Formula  Space group  System  Method  Remark  Result
Hf2Zr2C3N  R-3m  -  DFT (LDA)  -  DOS within ~0.2 eV of E_F 0.170 states/eV per atom
Mn2FeCo  Pmm2  +2% uniaxial strain parallel to [001]  DFT (r2SCAN)  doubtful  calculated band gap 0.00 eV